First-principles data

ordered Mg$_{0.4}$Zn$_{0.6}$S$_{0.8}$Se$_{0.2}$ (space group R3m, No. 160); PBEsol (remark: without LO-TO splitting); top optical phonon 399 cm⁻¹